According to r²SCAN, Pt6GaSb (Fm-3m) has a theoretical bandgap of 0.0 eV. According to WC, monoclinic YLaO3 (P2_1/m, #11) has a theoretical bandgap of 3.0 eV. At the TASK level, trigonal BaHOBr (P3m1, #156) shows a theoretical bandgap of 6.4 eV. According to GW (G0W0 from r2SCAN), rhombohedral Al2GaScO6 (R3m, #160) has a theoretical bandgap of 5.5 eV.